crystal	symmetry	functional	volume [Å3/atom]
Zn₅RuNi₄	Pmmm, orthorhombic	DFT-r2SCAN	12.0
Ni6PdO8	Fm-3m	r2SCAN+U	9.8
Zn₃IrTi₄	P4/mmm, tetragonal	DFT-r2SCAN	15.1
MgSc₂YN	P4/mmm, tetragonal	DFT-r2SCAN	20.0